First-principles data

cubic WV [Fd3̄m] by GGA-PBEsol -> electronic density of states near the Fermi level (within about 0.2 eV) 0.878 states/eV per atom, direction-averaged ω_p 7.399 eV, (ρλ)_avg over directions 5.824 10⁻¹⁶ Ω m²
EuLaPd2Sb2 [P-3m1] by DFT-LDA -> electronic density of states near the Fermi level (within about 0.2 eV) 1.911 states/eV per atom, spin polarization P close to the Fermi level 81.91 %, maximum local spin moment 6.613 μ_B
tetragonal Ca₄AuCu [I422], (001) in-plane biaxial strain of +1% by HSE -> electronic density of states near the Fermi level (within about 0.2 eV) 0.594 states/eV per atom, E_strain 1.396 meV per atom, direction-averaged in-plane stress σ_ip (positive for tension) 0.521 GPa
orthorhombic CaIrAu [Imma] by GGA-PBEsol -> electronic density of states near the Fermi level (within about 0.2 eV) 0.760 states/eV per atom, Voigt–Reuss–Hill shear modulus 54.67 GPa, Young's modulus E in the Hill approximation 144.8 GPa, direction-averaged ω_p 3.524 eV, (ρλ)_avg over directions 14.72 10⁻¹⁶ Ω m², Poisson's ratio (Voigt–Reuss–Hill average) 0.324
rhombohedral Fe₂Ni₂Tl [R3̄m] by PBEsol+SOC -> electronic density of states near the Fermi level (within about 0.2 eV) 1.041 states/eV per atom, maximum local spin moment 2.732 μ_B, maximum absolute m_orb over all atomic sites 0.060 μ_B
hexagonal Hf₄SnC₂As [P6̄m2] by r²SCAN-L -> electronic density of states near the Fermi level (within about 0.2 eV) 0.263 states/eV per atom
cubic ordered Zr₀.₅Ti₀.₅Fe₂ [F4̄3m] by r²SCAN+rVV10 (remark: doubtful) -> electronic density of states near the Fermi level (within about 0.2 eV) 0.614 states/eV per atom, spin polarization P close to the Fermi level -0.64 %, maximum local spin moment 2.495 μ_B
cubic IrRhZnGa [F4̄3m], (110) in-plane biaxial strain of +3% by TM -> electronic density of states near the Fermi level (within about 0.2 eV) 0.263 states/eV per atom, average Fermi velocity 8.516 10⁵ m/s, E_strain 27.75 meV per atom, direction-averaged in-plane stress σ_ip (positive for tension) 10.40 GPa